compound  symmetry  method  remark  energy of mixing from HfZrO4 and HfTiO4 in the I41/a structure [meV/atom]
tetragonal Hf2ZrTiO8  I-4, tetragonal  WC  doubtful: it includes the strain energy of another functional's geometry  3.557